According to PET-MAD-S 1.6 (machine-learned potential), a (110)-oriented tetragonal ZnRh3W2 surface (#123) (3.9 Å film) has a surface formation energy of 2.84 J m-2.
According to PET-MAD-S 1.6 (machine-learned potential), the (001) surface of Ru2GeSi (P21) (4.8 Å film) has a surface formation energy of 2.27 J m-2.
According to PET-OMat-S (machine-learned potential), the (100) surface of In4AlSb5 (I-4m2) (4.6 Å film) has a surface formation energy of 0.33 J m-2.
According to SOGGA, a (010)-oriented orthorhombic In2ZnBa5 surface (#55) (21.2 Å film) (remark: doubtful: it includes the strain energy of another functional's geometry) has a surface formation energy of 0.39 J m-2.
According to HSE06, a (010)-oriented monoclinic VNb5 surface (#12) (13.6 Å film) (remark: doubtful: it includes the strain energy of another functional's geometry) has a surface formation energy of 2.11 J m-2.
According to r2SCAN, a (001)-oriented orthorhombic AlY2 surface (#62) (9.4 Å film) (remark: doubtful: it includes the strain energy of another functional's geometry) has a surface formation energy of 1.32 J m-2.
According to r2SCAN+SOC, a (100)-oriented tetragonal GaZnNb surface (#129) (9.2 Å film) has a surface formation energy of 2.08 J m-2.
According to PBEsol, the (010) surface of FeAl (Imma) (8.0 Å film) has a surface formation energy of 2.30 J m-2.
According to r2SCAN+rVV10, a (10-10)-oriented rhombohedral Sc2AsTe surface (#166) (11.3 Å film) has a surface formation energy of 1.53 J m-2.
At the HSE12 level, a (001)-oriented tetragonal CuPt2 surface (#139) (5.6 Å film) (remark: doubtful: it includes the strain energy of another functional's geometry) shows a surface formation energy of 2.03 J m-2.
At the r2SCAN level, the (110) surface of La4SbSe2S (Imma) (12.2 Å film) shows a surface formation energy of 0.54 J m-2.
According to SevenNet-l3i5 (machine-learned potential), a (010)-oriented monoclinic Cs2SiH2F4 surface (#12) (8.8 Å film) has a surface formation energy of 0.29 J m-2.
According to LDA, a (110)-oriented tetragonal GaPdLa2 surface (#123) (12.9 Å film) (remark: doubtful: it includes the strain energy of another functional's geometry) has a surface formation energy of 0.97 J m-2.
At the r2SCAN+rVV10 level, a (110)-oriented tetragonal SnTe3 surface (#123) (15.7 Å film) (remark: doubtful: it includes the strain energy of another functional's geometry) shows a surface formation energy of 0.30 J m-2.
At the PBEsol level, a (110)-oriented rutile VO2 surface (#136) (9.6 Å film) shows a surface formation energy of 0.57 J m-2.
According to r2SCAN+rVV10+SOC, a (001)-oriented orthorhombic AgYSe2 surface (#19) (20.4 Å film) (remark: doubtful: it includes the strain energy of another functional's geometry) has a surface formation energy of 0.70 J m-2.